First-principles data

| Crystal | Case | Method | Remark | r(Nb_attacked–O_leaving) [Å] | Distance between the attacked Nb and the attacking H of the molecule [Å] | H–H separation between the attacking and transferring atoms of the molecule [Å] | d(O_leaving–H_transferred) [Å] |
|---|---|---|---|---|---|---|---|
| Nb<sub>2</sub>O<sub>5</sub> (amorphous) | reaction Nb-O + H2 → Nb-H + H-O of one molecule with one Nb-O bond, at one 1.88 Å bond picked for a low transition state and for a low product, with the attacked Nb bonded to 5 O, and the leaving O to 2 Nb at an angle of 99° to the bond, with the molecule beside it, before it reacts | r2SCAN+rVV10 | a learned potential made the glass | 1.92 | 2.16 | 0.76 | 2.01 |